First-principles data

## Li2TlI3 (P-4m2)
r2SCAN results
C44: 5.52 GPa
Poisson's ratio (Voigt–Reuss–Hill average): 0.344
longitudinal wave velocity of the polycrystalline aggregate: 2.297 km s⁻¹
polycrystalline shear wave velocity: 1.120 km s⁻¹
Θ_D (elastic): 114.9 K